[r²SCAN] GaAs (F-43m), substitutional Be on the Ga site at the Ga-core vacancy-type Frank partial, b = 1/3⟨111⟩, line direction ⟨110⟩, stacking fault on (111), lowest-energy core structure found, one defect per 16.0 Å of dislocation line: distance between beryllium and its closest atom in the bulk, charge -1 = 2.29 angstrom, net charge on the beryllium atom from Löwdin population analysis, for the bulk defect with total charge -1 = 1.36 e